Computed values

Crystal	Space group	Theory	Result
W₃SiN₅	P312	r2SCAN meta-GGA	density 11.42 g/cm³; energy relative to competing phases 8 meV atom⁻¹; cohesive energy (E_coh) 6.57 eV/atom; electronic density of states at the Fermi level N(E_F) 0.03 per eV per atom
calcium magnesium dioxide	Cmc2₁	r2SCAN meta-GGA	atomic volume 12.8 A^3/atom
Sr2VO4F	C2/c	r2SCAN meta-GGA	atomic volume 15.6 A^3/atom
KSbO₂	C2/c	r2SCAN+rVV10	rigidity modulus 21 GPa; modulus of elasticity 52 GPa